According to optB86b-vdW on r2SCAN geometries, solute Cr atoms in cubic ScAl in Pm3̄m (chemical potentials bounded by the elemental phases or spontaneous vacancy formation, competing compounds not considered) (remark: the same calculation in r2SCAN missed its lab check; this route is in doubt) has an equilibrium activation energy of diffusion by Sc vacancies, from its most stable site (Sc-rich) of 3.90 eV, an equilibrium activation energy of diffusion by Al vacancies, from its most stable site (Sc-rich) of 3.13 eV, an equilibrium activation energy of diffusion by Sc vacancies, from its most stable site (Al-rich) of 1.64 eV and an equilibrium activation energy of diffusion by Al vacancies, from its most stable site (Al-rich) of 4.67 eV.